First-principles data

[r2SCAN+D3(BJ)] monoclinic KrF3 (P21/c, no. 14): d_min(F–first shell) = 1.868 Å, longest center-to-vertex distance in the F coordination polyhedron = 1.901 Å